Relaxed structures from a DFT study of C on Sb's site at the Sb core of the 30° Shockley partial in AlSb (F-43m)

They can include metastable forms and reference structures, such as a clean host or a free molecule. Learned potentials proposed many of the starting structures, and made any amorphous part.

The defect in the dipole's cell (Al288CSb287), relaxed in r2SCAN:
576
Lattice="23.3494 -21.4254 1.0394 22.1577 21.4254 -0.9375 0 0 17.4789" pbc="T T T"
Sb 13.615 10.252 -0.4
Al 31.261 11.251 -0.374
Al 16.157 11.132 -0.263
Sb 18.728 6.682 -0.213
Sb 26.312 6.686 -0.18
Al 21.258 7.567 -0.178
Al 28.824 7.584 -0.241
Sb 21.238 10.242 -0.194
Sb 28.791 10.257 -0.246
Al 23.765 11.134 -0.191
Sb 16.188 13.816 -0.234
Sb 23.772 13.806 -0.152
Al 18.73 14.698 -0.158
Al 26.29 14.708 -0.212
Sb 26.477 17.368 -0.18
Sb 23.869 3.112 -0.091
Al 18.789 4.008 -0.14
Al 26.383 4.011 -0.118
Sb 18.809 17.376 -0.062
Al 16.54 0.445 0.038
Al 23.994 0.438 0.04
Al 21.354 18.275 -0.042
Sb 14.081 -0.498 0.116
Al 6.945 -3.405 0.24
Al 14.016 -3.179 0.247
Al 29.268 -3.114 0.254
Sb 31.913 -7.561 0.423
Sb 11.56 -4.241 0.408
Sb 34.468 -3.907 0.418
Sb 9.07 -7.5 0.548
Al 11.65 -6.858 0.504
Al 34.446 -6.614 0.525
Sb 6.735 -0.64 0.843
Al 37.031 -3.063 0.912
Al 4.322 0.405 1.019
Sb 44.905 -0.467 1.164
Al 42.407 0.447 1.237
Sb 4.643 3.082 1.313
Sb 37.194 -0.401 1.376
Al 7.186 4.011 1.401
Sb 7.241 6.691 1.5
Al 37.579 4.087 1.616
Sb 37.617 6.748 1.658
Al 9.792 7.545 1.703
Sb 12.437 3.069 1.828
Sb 35.07 3.269 1.81
Al 32.57 7.674 1.792
Sb 32.536 10.345 1.796
Al 12.346 11.172 1.762
Sb 14.911 6.681 1.868
Sb 30.09 6.698 1.936
Sb 17.436 10.25 1.934
Al 27.531 11.136 1.949
Sb 10.433 -0.712 1.979
Al 14.962 4.001 1.954
Al 30.156 4.02 2.004
Sb 22.523 6.673 2.016
Al 17.447 7.57 1.959
Al 25.045 7.564 2.007
Sb 25.015 10.236 1.994
Al 19.972 11.134 1.989
Sb 19.994 13.814 2.028
Sb 27.532 13.801 1.969
Al 22.528 14.704 2.039
Al 25.204 18.269 2.043
Sb 32.741 -0.45 2.124
Sb 20.067 3.111 2.068
Sb 27.651 3.116 2.07
Al 22.59 3.999 2.082
Sb 22.646 17.38 2.109
Sb 25.297 -0.456 2.22
Al 12.796 0.435 2.24
Al 20.218 0.441 2.24
Al 27.809 0.442 2.183
Sb 17.706 -0.454 2.283
Sb 20.407 -18.298 2.395
Al 22.932 -17.398 2.354
Sb 22.997 -14.72 2.443
Al 25.529 -13.838 2.45
Al 22.985 -6.69 2.448
Sb 22.916 -4.015 2.373
Al 17.814 -3.13 2.383
Al 25.441 -3.128 2.38
Al 17.972 -13.802 2.507
Sb 25.55 -11.156 2.483
Sb 17.973 -11.132 2.534
Al 28.081 -10.264 2.532
Al 20.491 -10.248 2.484
Sb 20.464 -7.574 2.464
Sb 28.072 -7.583 2.501
Al 15.397 -6.7 2.542
Sb 15.295 -4.028 2.454
Sb 30.564 -4.009 2.482
Al 33.094 -3.076 2.535
Al 30.606 -6.688 2.583
Al 10.388 -3.326 2.612
Al 35.053 0.73 2.626
Sb 33.168 -11.181 2.691
Al 12.922 -10.276 2.671
Sb 12.903 -7.619 2.705
Sb 35.719 -7.553 2.743
Sb 7.857 -4.081 2.734
Al 7.893 -6.734 2.824
Al 8.143 0.386 2.935
Al 38.27 -6.699 2.981
Sb 38.335 -4.017 3.074
Al 40.902 -3.145 3.169
Sb 3.11 -0.475 3.219
Al 0.615 0.444 3.29
Sb 41.154 -0.473 3.402
Al 38.655 0.407 3.514
Sb 8.496 3.031 3.547
Sb 38.803 3.108 3.754
Al 11.063 3.894 3.941
Sb 11.072 6.604 3.916
Al 36.36 7.619 3.862
Al 33.861 4.204 3.999
Sb 33.814 6.847 3.985
Al 13.606 7.548 4.029
Sb 13.614 10.247 3.972
Al 31.302 11.161 4.035
Al 28.828 7.579 4.128
Sb 28.793 10.249 4.124
Al 16.155 11.138 4.108
Sb 16.183 13.825 4.139
Sb 16.25 3.11 4.18
Sb 31.422 3.118 4.177
Al 18.784 3.999 4.236
Al 26.381 4.002 4.25
Sb 18.721 6.676 4.16
Sb 26.315 6.676 4.189
Al 21.252 7.562 4.195
Sb 21.232 10.238 4.178
Al 23.759 11.128 4.182
Sb 23.776 13.805 4.217
Al 18.728 14.701 4.214
Al 26.303 14.689 4.176
Al 31.52 0.421 4.332
Sb 23.868 3.109 4.276
Sb 18.815 17.38 4.308
Sb 26.364 17.367 4.253
Al 21.368 18.275 4.312
Sb 21.522 -0.456 4.413
Sb 29.019 -0.456 4.413
Al 16.389 0.444 4.442
Al 24.028 0.437 4.395
Sb 24.181 -18.301 4.532
Al 26.725 -17.415 4.534
Al 21.63 -3.129 4.543
Al 19.15 -17.398 4.596
Sb 26.79 -14.731 4.636
Al 21.734 -13.824 4.635
Sb 24.255 -7.583 4.643
Al 19.195 -6.69 4.649
Sb 19.111 -4.017 4.567
Sb 26.722 -4.022 4.59
Al 29.251 -3.12 4.631
Sb 13.861 -0.473 4.554
Sb 19.213 -14.718 4.677
Al 29.325 -13.828 4.713
Sb 21.748 -11.145 4.668
Sb 29.361 -11.143 4.731
Al 24.276 -10.261 4.664
Al 16.709 -10.248 4.727
Sb 16.683 -7.578 4.712
Al 26.785 -6.698 4.672
Al 14.072 -3.145 4.667
Sb 14.203 -11.154 4.824
Sb 31.918 -7.556 4.792
Sb 34.49 -3.903 4.785
Al 31.902 -10.253 4.851
Al 11.619 -6.699 4.882
Al 34.454 -6.611 4.893
Sb 11.572 -4.008 4.896
Sb 9.119 -7.601 5.013
Al 6.727 -3.171 5.051
Sb 6.988 -0.489 5.221
Al 35.113 0.736 5.244
Al 37.076 -3.097 5.264
Al 4.464 0.437 5.365
Sb 44.842 -0.466 5.555
Al 42.341 0.445 5.639
Sb 37.428 -0.467 5.725
Sb 4.647 3.112 5.676
Al 7.206 3.979 5.729
Sb 7.254 6.668 5.849
Al 37.604 4.091 5.958
Sb 37.622 6.752 6.031
Sb 35.107 3.259 6.136
Al 9.797 7.543 6.064
Al 12.347 11.174 6.131
Sb 12.393 3.042 6.218
Sb 14.896 6.662 6.243
Al 32.573 7.647 6.21
Sb 32.555 10.303 6.218
Al 14.937 3.977 6.332
Al 30.144 4.019 6.345
Sb 30.083 6.693 6.31
Al 17.435 7.558 6.33
Sb 17.428 10.24 6.302
Al 27.532 11.116 6.324
Sb 20.076 3.114 6.437
Sb 27.64 3.111 6.442
Sb 22.526 6.673 6.385
Al 25.047 7.56 6.374
Sb 25.013 10.232 6.364
Al 19.964 11.125 6.36
Sb 19.993 13.804 6.395
Sb 27.519 13.784 6.362
Al 22.525 14.695 6.412
Sb 32.96 -0.383 6.477
Al 22.597 4 6.452
Sb 22.599 17.373 6.496
Al 25.126 18.281 6.464
Sb 17.748 -0.458 6.591
Sb 25.263 -0.462 6.611
Al 20.248 0.443 6.576
Al 27.765 0.438 6.584
Al 22.921 -17.396 6.724
Sb 22.9 -4.017 6.749
Sb 20.394 -18.299 6.767
Sb 22.992 -14.718 6.812
Al 25.523 -13.828 6.819
Sb 20.457 -7.572 6.842
Al 22.98 -6.692 6.822
Sb 15.359 -4.037 6.838
Sb 30.59 -3.984 6.845
Al 17.859 -3.131 6.757
Al 25.427 -3.133 6.753
Al 12.655 0.42 6.804
Al 17.974 -13.797 6.875
Sb 17.969 -11.125 6.909
Sb 25.551 -11.147 6.851
Al 28.085 -10.256 6.906
Al 20.488 -10.246 6.857
Sb 28.082 -7.573 6.872
Al 15.417 -6.71 6.905
Al 33.124 -3.036 6.891
Al 12.929 -10.29 7.014
Sb 12.919 -7.633 7.009
Al 30.618 -6.671 6.95
Sb 33.171 -11.183 7.058
Sb 35.719 -7.551 7.115
Al 7.868 -6.749 7.227
Al 10.362 -3.293 7.199
Sb 7.845 -4.09 7.303
Al 38.269 -6.693 7.361
Sb 38.335 -4.009 7.469
Sb 3.145 -0.46 7.528
Al 40.908 -3.136 7.551
Al 0.646 0.45 7.616
Al 8.004 0.464 7.556
Sb 10.37 -0.677 7.818
Sb 41.073 -0.457 7.824
Al 38.563 0.475 7.972
Sb 8.461 3.098 7.95
Sb 38.789 3.151 8.137
Al 36.356 7.629 8.236
Al 11.051 3.917 8.327
Sb 11.065 6.62 8.29
Sb 13.615 10.25 8.341
Al 33.86 4.087 8.356
Sb 33.838 6.762 8.372
Al 13.602 7.553 8.4
Al 31.288 11.163 8.419
Sb 16.267 3.111 8.546
Sb 31.389 3.146 8.54
Sb 18.727 6.684 8.529
Al 28.821 7.567 8.505
Sb 21.231 10.24 8.549
Sb 28.787 10.237 8.503
Al 16.158 11.133 8.478
Sb 16.193 13.817 8.506
Al 31.604 0.482 8.621
Al 18.792 4.01 8.602
Al 26.38 4.002 8.624
Sb 26.307 6.674 8.563
Al 21.257 7.565 8.565
Al 23.758 11.126 8.555
Sb 23.766 13.8 8.595
Al 18.737 14.699 8.584
Al 26.289 14.684 8.569
Sb 26.323 17.357 8.647
Sb 29.095 -0.445 8.749
Sb 23.866 3.107 8.651
Sb 18.834 17.377 8.684
Al 21.388 18.275 8.72
Sb 21.479 -0.454 8.799
Al 23.992 0.434 8.781
Al 16.56 0.452 8.787
Sb 24.183 -18.296 8.894
Al 26.722 -17.399 8.903
Al 21.623 -3.127 8.927
Sb 14.108 -0.495 8.875
Al 19.152 -17.394 8.972
Sb 19.214 -14.714 9.047
Sb 26.791 -14.721 9.001
Al 21.736 -13.824 9.006
Sb 21.753 -11.145 9.036
Al 24.28 -10.26 9.035
Sb 24.262 -7.581 9.011
Al 19.183 -6.687 9.027
Al 26.791 -6.691 9.039
Sb 19.102 -4.012 8.967
Sb 26.733 -4.013 8.954
Al 14.119 -3.178 9.045
Al 29.265 -3.114 8.992
Al 29.337 -13.852 9.074
Sb 29.365 -11.161 9.097
Al 16.698 -10.247 9.105
Sb 16.667 -7.574 9.099
Sb 14.179 -11.127 9.209
Al 31.902 -10.26 9.219
Sb 31.914 -7.562 9.162
Al 11.68 -6.872 9.244
Sb 34.473 -3.907 9.155
Al 34.447 -6.614 9.264
Sb 11.692 -4.246 9.259
Sb 9.125 -7.611 9.396
Al 6.668 -3.167 9.586
Al 37.038 -3.065 9.647
Sb 6.714 -0.472 9.689
Al 4.267 0.469 9.791
Sb 44.922 -0.465 9.912
Al 42.419 0.444 9.978
Sb 37.199 -0.403 10.113
Sb 4.614 3.129 10.056
Al 7.185 3.982 10.142
Sb 7.243 6.669 10.239
Al 37.582 4.085 10.356
Sb 37.619 6.746 10.399
Al 9.79 7.537 10.444
Al 12.344 11.168 10.502
Sb 12.428 3.063 10.57
Sb 35.072 3.267 10.55
Sb 14.908 6.678 10.609
Al 32.572 7.675 10.565
Sb 32.539 10.345 10.613
Sb 10.433 -0.712 10.747
Al 14.955 3.998 10.694
Al 30.157 4.022 10.749
Sb 30.091 6.699 10.686
Al 17.445 7.568 10.701
Al 25.046 7.566 10.748
Sb 17.435 10.248 10.677
Sb 25.017 10.238 10.737
Al 19.971 11.133 10.734
Al 27.534 11.138 10.696
Sb 27.536 13.803 10.741
Sb 20.068 3.113 10.81
Sb 27.652 3.117 10.814
Al 22.591 4.001 10.823
Sb 22.525 6.675 10.758
Sb 19.995 13.813 10.773
Al 22.529 14.703 10.795
Sb 32.742 -0.45 10.862
Al 27.809 0.443 10.924
Sb 22.644 17.379 10.905
Al 25.202 18.27 10.908
Sb 17.716 -0.453 11.034
Sb 25.298 -0.455 10.961
Al 12.802 0.432 10.991
Al 20.225 0.442 10.985
Sb 20.409 -18.299 11.134
Al 22.932 -17.397 11.097
Sb 22.919 -4.016 11.115
Al 25.442 -3.128 11.121
Sb 22.997 -14.72 11.182
Al 17.973 -13.803 11.246
Al 25.529 -13.836 11.195
Sb 25.55 -11.155 11.223
Al 20.492 -10.249 11.224
Sb 20.465 -7.575 11.206
Sb 28.072 -7.584 11.239
Al 22.987 -6.691 11.189
Sb 30.564 -4.009 11.218
Al 17.828 -3.128 11.157
Sb 17.974 -11.132 11.274
Al 28.082 -10.265 11.269
Al 15.399 -6.699 11.296
Al 30.606 -6.688 11.32
Sb 15.314 -4.026 11.274
Al 33.094 -3.076 11.271
Sb 33.167 -11.187 11.431
Al 12.92 -10.266 11.427
Al 10.378 -3.331 11.395
Al 35.056 0.726 11.361
Sb 12.9 -7.607 11.471
Sb 35.719 -7.556 11.481
Al 7.894 -6.718 11.613
Al 38.27 -6.702 11.719
Sb 7.86 -4.067 11.801
Sb 38.337 -4.02 11.81
Al 8.164 0.375 11.803
Al 40.904 -3.147 11.906
Sb 3.114 -0.471 11.994
Sb 41.157 -0.474 12.14
Al 0.618 0.445 12.05
Al 38.659 0.404 12.251
Sb 8.489 3.028 12.315
Sb 38.806 3.105 12.493
Al 36.364 7.62 12.604
Al 11.06 3.881 12.694
Al 33.866 4.194 12.746
Sb 11.068 6.594 12.658
Sb 33.823 6.835 12.741
Sb 13.61 10.241 12.712
Al 13.601 7.541 12.771
Al 16.15 11.133 12.849
Al 31.281 11.265 12.825
Sb 16.243 3.105 12.921
Sb 31.424 3.116 12.919
Sb 18.722 6.675 12.901
Sb 26.322 6.691 12.931
Al 21.254 7.565 12.937
Al 28.834 7.6 12.874
Sb 21.239 10.241 12.92
Sb 28.802 10.275 12.873
Al 23.767 11.137 12.928
Sb 16.177 13.82 12.879
Sb 23.874 3.116 13.016
Al 18.779 3.998 12.977
Al 26.385 4.014 12.992
Sb 23.787 13.81 12.966
Al 18.72 14.697 12.956
Al 26.309 14.715 12.956
Al 24.034 0.443 13.137
Al 31.521 0.42 13.072
Sb 18.792 17.376 13.056
Sb 26.498 17.38 13.073
Al 21.336 18.272 13.075
Sb 21.529 -0.452 13.157
Sb 29.02 -0.456 13.153
Al 16.384 0.438 13.186
Sb 24.179 -18.299 13.277
Al 19.152 -17.399 13.335
Al 26.722 -17.41 13.3
Sb 19.131 -4.019 13.325
Sb 26.726 -4.022 13.328
Al 21.644 -3.126 13.291
Sb 13.855 -0.483 13.3
Sb 19.216 -14.719 13.415
Sb 26.789 -14.728 13.385
Al 21.736 -13.826 13.375
Al 29.325 -13.831 13.448
Sb 21.751 -11.147 13.407
Al 24.278 -10.263 13.405
Sb 24.258 -7.584 13.383
Al 19.198 -6.692 13.393
Al 26.787 -6.699 13.41
Al 29.254 -3.121 13.37
Sb 29.361 -11.146 13.468
Al 16.714 -10.25 13.47
Sb 16.686 -7.581 13.46
Sb 31.917 -7.557 13.53
Sb 34.487 -3.905 13.521
Al 13.979 -3.156 13.456
Sb 14.208 -11.152 13.57
Al 31.901 -10.254 13.589
Al 11.579 -6.649 13.624
Al 34.453 -6.613 13.63
Sb 11.438 -3.962 13.753
Sb 9.064 -7.473 13.866
Al 37.073 -3.1 13.998
Al 35.115 0.726 13.98
Sb 7.037 -0.609 14.075
Al 4.514 0.38 14.14
Sb 44.829 -0.468 14.302
Al 6.982 -3.371 14.383
Al 42.333 0.447 14.381
Sb 4.665 3.075 14.418
Sb 37.431 -0.472 14.46
Al 7.203 3.994 14.485
Sb 7.25 6.679 14.591
Al 37.607 4.087 14.695
Sb 37.628 6.748 14.768
Al 9.796 7.544 14.803
Sb 35.114 3.245 14.877
Al 32.571 7.662 14.949
Al 12.345 11.173 14.87
Sb 12.369 2.992 14.966
Sb 14.886 6.642 14.982
Sb 30.086 6.699 15.049
Sb 17.423 10.23 15.042
Sb 32.554 10.321 14.955
Al 14.915 3.949 15.073
Al 30.146 4.023 15.084
Sb 22.546 6.696 15.124
Al 17.426 7.546 15.069
Al 25.069 7.604 15.113
Sb 25.063 10.289 15.104
Al 19.96 11.119 15.099
Al 27.587 11.225 15.063
Sb 19.984 13.797 15.135
Sb 27.644 13.917 15.104
Sb 32.961 -0.387 15.217
Sb 20.083 3.123 15.175
Sb 27.643 3.116 15.181
Al 22.606 4.017 15.19
Al 22.514 14.69 15.151
Sb 22.587 17.365 15.239
Al 25.123 18.244 15.203
Sb 17.75 -0.455 15.331
Al 20.251 0.45 15.315
Al 27.768 0.441 15.324
Sb 25.267 -0.459 15.351
Sb 20.393 -18.298 15.51
Al 22.921 -17.396 15.47
Sb 22.914 -4.017 15.491
Al 17.847 -3.128 15.494
Al 25.437 -3.131 15.494
Al 12.582 0.345 15.536
Sb 22.992 -14.719 15.554
Al 17.979 -13.8 15.614
Al 25.524 -13.831 15.569
Sb 17.976 -11.13 15.648
Sb 25.552 -11.15 15.594
Al 28.084 -10.256 15.643
Al 20.493 -10.249 15.597
Sb 20.463 -7.575 15.582
Sb 28.082 -7.573 15.61
Al 15.402 -6.712 15.644
Al 22.984 -6.692 15.562
Sb 15.344 -4.039 15.576
Sb 30.59 -3.986 15.584
Al 33.124 -3.039 15.63
Al 12.927 -10.269 15.75
Sb 12.899 -7.614 15.741
Al 30.618 -6.672 15.689
Sb 33.169 -11.182 15.797
Sb 35.714 -7.552 15.854
Al 7.866 -6.131 15.993
C 7.88 -4.101 16.035
Al 9.791 -3.469 16
Al 38.263 -6.695 16.101
Sb 38.317 -4.011 16.21
Al 40.882 -3.135 16.29
Sb 3.125 -0.488 16.267
Al 8.016 0.527 16.319
Al 0.641 0.45 16.355
Sb 10.281 -0.804 16.535
Sb 41.062 -0.456 16.563
Al 38.554 0.476 16.712
Sb 8.474 3.142 16.702
Sb 38.788 3.151 16.878
Sb 11.07 6.628 17.028
Al 36.359 7.629 16.968
Al 11.061 3.929 17.068
Al 33.863 4.079 17.089
Sb 33.845 6.752 17.095
Al 13.605 7.556 17.138
Sb 16.264 3.106 17.283
Sb 31.39 3.144 17.277
Al 31.606 0.48 17.359
Sb 21.481 -0.451 17.537
Sb 29.097 -0.446 17.488
Sb 24.19 -18.299 17.635
Al 26.741 -17.429 17.646
Al 19.15 -17.393 17.713
Sb 26.795 -14.742 17.743
Al 21.736 -13.824 17.747
Sb 19.109 -4.013 17.692
Sb 26.737 -4.014 17.695
Al 21.627 -3.125 17.661
Sb 19.214 -14.714 17.788
Al 29.331 -13.844 17.813
Sb 29.361 -11.155 17.837
Sb 21.755 -11.146 17.777
Al 16.702 -10.25 17.84
Al 24.281 -10.259 17.776
Sb 16.669 -7.578 17.829
Sb 24.264 -7.58 17.752
Al 19.183 -6.688 17.762
Al 26.793 -6.691 17.779
Sb 14.184 -11.129 17.935
Al 31.9 -10.259 17.957
